HfTiN2 (P-6m2) was studied in rSCAN, where its density of states within about 0.4 eV of the Fermi level equals 0.261 states/eV per atom. Within DFT (PBE), TaW3GeSi7 (#8) is found to have a formation energy of -0.3 eV/atom. Within DFT (r2SCAN), the (110) surface of Cs2YAgF6 (Fm-3m) (13.3 Å film) is found to have a mean distance to the nearest neighbour of 2.364 Å, a distance between the film's outermost nuclei of 12.32 Å and a shortest distance between two atoms of 2.095 Å. ScAl2N3 (#164) was studied in r²SCAN0, where its calculated widest gap near the Fermi level equals 4.195 eV and its calculated gap between filled and empty levels equals 4.195 eV. Within DFT-LDA, the (11-20) surface of MnFeCo (P3m1) (4.8 Å film) (remark: doubtful) is found to have a work function of 4.9 eV. A neutral Zr vacancy in HfZrMo4 (F-43m) (24-atom cell) was studied in revPBE, where its density of states within about 0.4 eV of the Fermi level equals 0.788 states/eV per atom. GeSn3Si2N8 (#6) was studied in PET-OMAD-S (machine-learned potential), where its volume equals 14 Å³/atom. Within DFT-LDA, the neutral lithium interstitial in layered hexagonal aluminum nitride (32-atom host supercell, N-rich regime) (remark: doubtful: it includes the strain energy of another functional's geometry) is found to have a formation energy of 3.7 eV.